Simulation summary

Within r2SCAN, Y$_{2}$ScInN$_{4}$ (space group Cm) ((001) plane strained biaxially by +2%) is found to have a static dielectric constant κ of 73.6.
Within r2SCAN, Pb$_{2}$ZrSnO$_{6}$ (space group Amm2) (P = 9 GPa) is found to have a distance from oxygen to the furthest atom in its first coordination sphere of 2.117 Å and a volumetric change of -5.456 %.